DFT results

Calculations on C₉H₁₂Cl₂CuN₄ in #2 with r2SCAN+rVV10 yield a mean Bader basin volume (Cu) of 13.1 Å³, a mean Bader basin volume (C) of 9.6 Å³, a mean Bader basin volume (N) of 11.3 Å³, a mean Bader basin volume (H) of 6.0 Å³ and a mean Bader basin volume (Cl) of 31.9 Å³.
With r2SCAN+U, we obtain for Ba₂MnReO₆ in #225 a mean Bader basin volume (Ba) of 21.5 Å³, a mean Bader basin volume (Mn) of 9.4 Å³, a mean Bader basin volume (Re) of 9.2 Å³ and a mean Bader basin volume (O) of 12.6 Å³.
Calculations on FeMo₆Se₈ in #1 with r2SCAN yield a mean Bader basin volume (Fe) of 12.9 Å³, a mean Bader basin volume (Mo) of 14.0 Å³ and a mean Bader basin volume (Se) of 27.8 Å³.
Calculations on Mo3B2 in P4/mbm with r2SCAN yield a mean Bader basin volume (Mo) of 12.9 Å³ and a mean Bader basin volume (B) of 9.1 Å³.
With r2SCAN+rVV10, we obtain for C₆H₄Br₂O₂S in #9 a mean Bader basin volume (C) of 8.8 Å³, a mean Bader basin volume (H) of 6.0 Å³, a mean Bader basin volume (O) of 13.5 Å³, a mean Bader basin volume (S) of 24.1 Å³ and a mean Bader basin volume (Br) of 35.8 Å³.
With r2SCAN, we obtain for PaIrSn in #216 a mean Bader basin volume (Pa) of 21.9 Å³, a mean Bader basin volume (Ir) of 26.0 Å³ and a mean Bader basin volume (Sn) of 23.7 Å³.